LuBiO4 (space group P2/c) by r²SCAN (remark: doubtful) => directional harmonic mean hole mass ⟨1/m_h*⟩⁻¹ 1.209 m_0
KTlAu2I4 (space group #23) by GAM => directional harmonic mean hole mass ⟨1/m_h*⟩⁻¹ 1.338 m_0